surface reaction AlH(CH3)2(ads) → AlH(CH3)(ads) + CH3(ads) on Al/Sc-terminated Al3Sc(111) with preadsorbed Sc at a coverage of 10.3 nm⁻², surface cell area 1.16 nm²; optB88-vdW//rev-vdW-DF2 (remark: this method puts whole depositions too far uphill; the program warned about an electronic state; it may split as it lands; an adsorbed state may be short-lived); reaction energy at infinite separation of the adsorbed species -0.23 eV
Hf-doped GaN (P63mc, 1.39% of Ga sites substituted, 6.1×10²⁰ cm⁻³), regularly spaced neutral dopants, constrained to the pristine r2SCAN cell, no SO coupling; r2SCAN (remark: not checked against measurements); band velocity at E_F normalised to the undoped value after correction for band folding by the dopant array 0.99; fraction of spectral weight remaining in the unfolded band at the Fermi surface (FS) 98 %; Hf-derived fraction of the band at the Fermi level E_F 0.7 %; Fermi-surface band character from the original atom on the dopant site, before substitution 0.5 %
Ir(C2H4)2(acetylacetonate) adsorbed on the Ir(111) surface pre-covered by 7.4 O atoms per nm², 1.61 nm² cell, acac: acetylacetonate; r2SCAN+rVV10//rev-vdW-DF2 (remark: the same calculation in rev-vdW-DF2 missed its lab check on clean surfaces; it may split as it lands); shift in adsorption energy vs. the clean surface (positive if weaker) 0.76 eV
hydroxylated anatase TiO2(001), with 4.7 terminal OH per nm², N atom (bonded to 2 C and Hf; one of 2 alike) of intact adsorbed HfCp(NMe2)3, coverage 0.78 per nm²; r2SCAN ΔSCF on r2SCAN+rVV10 geometries (remark: its lab check passed, but had no case like this; the real surface's full reconstruction is left out; at best metastable, as a reacted form is lower); BE(N 1s) relative to E_vac of the surface prior to adsorption (single-line experimental calibration) 402.94 eV
H3O⁺-assisted hydrolysis of Sn(OH)F2–OSn(OH)3 (a cluster mimicking SnO2) at the Sn–O bond in water, hydrolysis reaction, 3 additional explicit waters, etchant concentration 1 mol/L; ωB97M-V/SMD//B3LYP-D4 (remark: this method missed its lab check; the metal has fewer neighbors than in many solids, so may react far more easily than its film; the metal may hold too few waters; ωB97M-V's barriers on metals are below measured ones; forms with a further bridge, which can be much lower, were left out); ΔG‡(25 °C, largest rise from reactants or any earlier minimum) 62.5 kJ mol⁻¹; log10 of the Eyring rate constant per bond (s⁻¹) at 25 °C and 1 M etchant 1.9
rhombohedral BaTiO3 in R3m, Sb on Ba's site; HSE06 (remark: the host's gap is unsure); transition level (3+/1+) above E_v 1.06 eV; transition level (3+/1+) below E_c 3.10 eV
adsorbate-free Si(100) with tilted dimers in a p(2×2) arrangement, band of the Hf-N stretch of N bonded to two C and Hf (mixed with the rock of CH3 bonded to C; 2 modes per cell) at the reacting site after the step Hf(NEtMe)4 → Hf(NEtMe)3* + NEtMe*, cell area 1.2 nm²; r2SCAN+rVV10 (remark: the product may have lower forms); average length of the stretching bonds 2.001 Å; bond-projected interatomic force constant in Cartesian coordinates 19.6 eV/Å²; weight of the assigned motion in the band 33 %
GeO2 (rutile, P4₂/mnm, clean (110) surface), reaction Ge* + TiCl4(g) → [1 Ti in Ge's place]* + GeCl4(g) at a top Ge atom (originally bonded to 5 O), 1.43 nm² surface cell; HSE06-D3(BJ)//r2SCAN+rVV10 (remark: not checked against measurements; sensitive to the slab's thickness); ΔE_conv -0.84 eV
Q³ α-cristobalite SiO2(101) surface (4.9 SiOH nm⁻²), band of the O-H stretch of weakly hydrogen-bonded OH bonded to Si (the highest in wavenumber of 3 such; 2 modes per cell) at the reacting site after the step Zr-O-H* + HfCl4 → Zr-O-HfCl3* + HCl (earlier: ZrCl4 binds at O-H and loses Cl as HCl, then H2O replaces the grafted group's Cl with OH, releasing HCl (three times)), cell area 1.6 nm²; PBEsol (remark: such values missed their lab check in r2SCAN+rVV10; the product may have lower forms); intensity-weighted mean harmonic frequency 3604 cm⁻¹
cubic GaAs, gallium-on-arsenic antisite, lowest-energy structure taken separately for each charge; HSE06; isotropic elastic dipole in charge state -2 with the Fermi level at the VBM (positive for lattice expansion) 3.1 eV
orthorhombic Hf0.5Zr0.5O2 between TiN(111) electrodes, added F atom (bonded to 1 Zr at 2.16 Å and 3 Ti at 2.20 to 2.24 Å; 1.1 Å outside the electrode's outer plane that the polarization points towards) at interstitial F (1.1 Å outside the electrode's outer plane that the polarization points towards) in a stack; PBEsol ΔSCF on r2SCAN geometries (remark: atoms' shifts narrowly missed their lab check; one small model of the interface; the stack's own moments are left out; the oxide's binding energies are probably too high); F 1s BE (vs. E_F, calibrated to one measured line) 686.80 eV
cation-codoped polar orthorhombic HfO2 containing Al (6.25% of cation sites) and W (3.12% of cation sites), zero pressure, single Hf29Al2WO64 SQS realization, lowest switching path found with all atoms free to move independently, 32 f.u.; r2SCAN+rVV10; volume per cation at the transition state 33.14 Å3; theoretical band gap E_g (at the transition state) 3.26 eV
pristine monoclinic HfO2(001), C atom (bonded to O and 2 C, and to O of the surface) of intact adsorbed hexafluoroacetylacetone (enol), surface concentration Γ = 0.95 nm⁻²; HSE06 ΔSCF on r2SCAN+rVV10 geometries (remark: its lab check passed, but had no case like this; the surface is metastable, as it has a lower form; at best metastable, as a reacted form is lower; a bond of the surface opens); BE(C 1s) relative to E_vac of the surface prior to adsorption (single-line experimental calibration) 294.64 eV
zinc-blende CdTe, tellurium divacancy, lowest-energy structure taken separately for each charge; DD-r2SCAN (remark: the pair may not be bound; not checked against measurements); relaxation volume at charge +4, Fermi level at the top of the valence band 84.3 Å3; relaxation volume for q = +4, E_F at the CBM 138.0 Å3; biaxial strain coefficient of the defect formation energy ((001) plane, tensile positive), lowest value over all orientations, charge state +4, Fermi energy at the valence-band edge -149 meV/%; upper bound over defect orientations of the formation energy change per unit tensile biaxial strain in the (001) plane, charge +4, Fermi level at VBM -138 meV/%; strain derivative of the defect formation energy for uniaxial stress along [110] (tensile strain positive), charge state +4, E_F at the VBM, minimum over defect orientations -74 meV/%; maximum strain derivative of the defect formation energy over orientations, uniaxial tension along [110], charge state +4, Fermi level at the VBM -65 meV/%
Ru-site Mn in the Σ5 (210)/[001] symmetric tilt GB of RuAl with the CsCl structure, boundary loaded with 2.51 solute atoms per nm²; r2SCAN + Landauer transport (remark: this method missed its lab check on pure metals' clean boundaries; what a magnetic solute adds depends strongly on the functional; may not be converged); specific resistance, ↑ spin channel only 4.13 fΩ m²; spin-down RA product 4.48 fΩ m²
gas-phase reaction Hf(CH3O)(MeCp)2(CH3) + HOSiH2OSiH2OH → Hf(OSiH2OSiH2OH)(CH3O)(MeCp)2 + CH4, path: direct proton transfer from the second OH; second reactant: a molecular model of a pair of neighbouring silanols; surface modeled: silica; ωB97X-D3(BJ); entropy of activation at 298 K with respect to the free reactants (singlet channel, 1 bar standard state) -251.8 J/(mol K); ΔE_ZPE (singlet TS minus separated reactants) 5.3 kJ mol⁻¹
amorphous GaZnO_x (Ga/Zn = 1/2), Zn atom (with a share of the trapped electrons; neighbours O at 2.01, 2.04 and 2.08 Å; nearest metal Zn at 2.50 Å; 1.87 Å from the defect) at an O vacancy with one H 3.9 Å away (charge -1; as H on metal; the missing O was bonded to 4 Zn; the metals nearest to the vacant site are Zn at 1.6 Å, Zn at 1.8 Å, Zn at 1.9 Å, Zn at 2.1 Å and Zn at 2.9 Å); HSE06 on r2SCAN geometries (remark: such values missed their lab check; a learned potential made the glass; it may ionize in a larger cell; metals trap two of the electrons, and in HSE06 such forms are almost never as stable as charge +1); ⁶⁷Zn C_Q -17.7 MHz; η (EFG) 0.87
hexagonal La2O3 in P-3m1, germanium substituting for lanthanum, charge -3, atom: O with 1 Ge at 2.09 Å and 5 La at 2.60 to 2.90 Å, 2.1 Å from the defect; HSE06 ΔSCF on r2SCAN geometries (remark: such values missed their lab check); O 1s core-level shift relative to the same site in the perfect crystal 0.27 eV; O 1s binding energy minus its site-averaged value in the defect-free lattice 0.00 eV
reaction HfCp2(NH)* → HfCp2N* + H* on Hf/N-terminated HfN(100); optB88-vdW//rev-vdW-DF2 (remark: this method puts whole depositions too far uphill; an adsorbate's ring lies on the surface, and has nearly left its metal); reaction energy at infinite separation of the adsorbed species 0.11 eV
InGaZnO4 in P2/m, W on In's site next to interstitial O, with its cations ordered, on the In site with 6 O neighbours at a mean 2.19 Å, net spin 0 μB at charge +3 and 1 μB at charge +2, in a metastable form at charge +2; DD-r2SCAN (remark: one charge is never the lowest (negative U)); mass-weighted displacement ΔQ between charge states +3 and +2 3.81 amu^½ Å; largest shift in atomic position between the relaxed +3 and +2 charge states 0.30 Å
Ru in P63/mmc, cleavage through a sheet of Ge on Ru sites in the (0001) plane, 3.95 Ge per nm² or 1 per 4 primitive cells of the plane, neutral cell, cut between atomic planes 2.13 Å apart; r2SCAN (remark: r2SCAN probably overstates the clean faces' magnetism); maximum local magnetic moment at a rigid opening of 0.45 Å 0.32 μ_B; maximum local magnetic moment at a rigid opening of 0.65 Å 0.50 μ_B; maximum local magnetic moment at a rigid opening of 0.9 Å 0.60 μ_B; maximum local magnetic moment at a rigid opening of 1.4 Å 0.69 μ_B; maximum local magnetic moment at a rigid opening of 2.2 Å 0.71 μ_B; maximum atomic moment m_max in the large-separation limit of rigid cleavage 0.67 μ_B
amorphous GaZnO_x (Ga/Zn = 1/5), O atom (bonded to 1 Ga and 3 Zn; 2.85 Å from the defect) at interstitial H (charge -1; as a hydroxyl; nearest metals Zn at 2.3 Å, Zn at 2.3 Å, Ga at 2.4 Å, Zn at 2.4 Å and Zn at 2.6 Å); LAK on r2SCAN geometries (remark: such values missed their lab check; a learned potential made the glass; it may ionize in a larger cell; metals trap two of the electrons, and in HSE06 such forms are almost never as stable as charge +1); ¹⁷O NMR quadrupolar coupling parameter C_Q 2.73 MHz
BF3 on clean GaN(10-10), molecular adsorbate, areal density 1.01 nm⁻²; r2SCAN+rVV10 (remark: partly dissociated, with a bond stretched by over 18%); slab deformation energy 0.39 eV; energy cost of distorting the adsorbate from its free geometry to its adsorbed geometry 2.61 eV; adsorbate-surface interaction energy relative to the deformed fragments -5.14 eV; nonlocal dispersion contribution to the adsorption energy -0.23 eV; change in zero-point energy upon adsorption 0.02 eV; highest adsorbate harmonic frequency 1228 cm⁻¹
reaction Zn(iPr-amd)(C2H5)* → Zn(iPr-amd)* + C2H5* on Cu(111), iPr-amd: N,N'-diisopropylacetamidinate; rev-vdW-DF2 (remark: this method puts whole depositions too far uphill); reaction energy at infinite separation of the adsorbed species 0.00 eV
SiMe3Cl adsorbed on hydroxylated α-Al2O3(0001), with 5.1 terminal OH and 5.1 bridging OH per nm², molecular adsorbate, areal density 0.73 nm⁻²; r2SCAN+rVV10 (remark: at best metastable, as a reacted form is lower in r2SCAN+rVV10); slab deformation energy 0.04 eV; energy cost of distorting the adsorbate from its free geometry to its adsorbed geometry 0.01 eV; adsorbate-surface interaction energy relative to the deformed fragments -0.51 eV; nonlocal dispersion contribution to the adsorption energy -0.25 eV
Si2N2O in Cmc2_1, vanadium substituting for silicon, charge -2, spin 3/2, about C1 symmetry, nucleus: V with 1 O at 1.92 Å and 3 N at 2.04 to 2.05 Å, part of the defect and with the most spin; HSE06; Voronoi atomic spin population ρ 2.621 electrons; s-orbital spin population in the atom's PAW sphere 0.018 electrons; p contribution to the site's PAW-sphere spin magnetisation 0.028 electrons; d-orbital spin population in the atom's PAW sphere 2.498 electrons
H12Si108 model of a-Si:H with 10% H, reaction Si-H + NH3 → Si-NH2 + H2 of one molecule with one Si-H bond, at one 1.5 Å bond picked for a low transition state, with the attacked Si bonded to H at 1.50, Si at 2.35, Si at 2.36 and Si at 2.38 Å, and the leaving H to 1 Si, at the transition state; r2SCAN+rVV10 (remark: a learned potential made the glass; other bonds change too; the highest of 2 saddles); QTAIM charge of the attacked Si center 0.42 e; Bader charge on the leaving H atom -0.67 e; Bader charge of the nitrogen from the molecule -1.46 e; q_Bader(transferred H) 0.49 e
gas-phase dissociation BMe2Ph⁻ → BMe2⁻ + Ph; ωB97M-V//ωB97X-D3(BJ) (remark: not checked against measurements; more diffuse functions might bind the anion more); fragmentation energy at 0 K 5.01 eV
the reaction Ni(CH2CHCH2)(Cp)* → Ni(CH2CHCH2)* + (Cp)* on Ni/Si-terminated NiSi(111) precovered with 2.6 H per nm², 1.16 nm² cell; rev-vdW-DF2 (remark: this method missed its lab check on clean surfaces' barriers; the layer rearranges into a higher form than its reference, and a lower one may exist; the barrier may be too high, as the path starts above the reactants' lowest state; DFT didn't follow the whole path); activation energy from the adsorbed reactant 0.58 eV
a Ge dangling bond (backed by two Si and one Ge) with B in place of the Ge near the interface of SiO2 on relaxed Si0.25Ge0.75(001), 1.4 Å into the Si0.25Ge0.75 from interface 1; HSE06 (remark: one site in one model; shallow levels aren't counted); equilibrium charge state with E_F = E_VBM of Si0.25Ge0.75 0.00 e; stable charge state at the CBM of Si0.25Ge0.75 -1 e
pristine W(110) after an uptake of 4.7 Cl atoms nm⁻², recoil ejection of WCl2 from the surface, kick along the outward normal to the group WCl2 as a whole with ligands that it shared with its neighbours, which has 10 W-W and 4 Cl-W bonds to the surface and whose W lies 1.83 Å below the highest atom, 0.85 nm² cell at 0 K; r2SCAN; mean W-W anchoring bond length, pre-kick 2.93 Å; average Cl-W bond length to the surface before the kick 2.52 Å; ⟨d(W-Cl)⟩ within the group before the kick 2.62 Å; initial net Bader charge of the group -0.95 e; Bader effective charge of the struck tungsten atom before momentum transfer 0.23 e; mean Bader charge on the bonded W neighbors before the kick 0.11 e
diamond-cubic Ge in Fd-3m, vacancy of Ge next to a vacancy of Ge, net spin 2 μB at charge -2 and 1 μB at charge -3; HSE06 (remark: the spin is unsure; a lower electronic state was found; less sure for a partly filled level; such values missed their lab check); Franck–Condon energy E_FC in final charge state -2, from the ground-state geometry of initial charge state -3 0.05 eV; S_HR in charge state -2, from the geometry of charge state -3 6.0; effective harmonic phonon energy of the q = -2 potential energy curve in the -2/-3 configuration coordinate diagram 9 meV; Franck–Condon energy E_FC in final charge state -3, from the ground-state geometry of initial charge state -2 0.06 eV; S_HR in charge state -3, from the geometry of charge state -2 7.6; effective harmonic phonon energy of the q = -3 potential energy curve in the -2/-3 configuration coordinate diagram 8 meV